{"formula": "Mo2WS3Se3", "case": "2D sheet", "xc": "Stillinger-Weber (force field)", "remark": "doubtful: the cell and its end members may not have kept one structure", "mixing energy relative to isostructural WSSe and MoSSe sheets [meV/atom]": 0.045}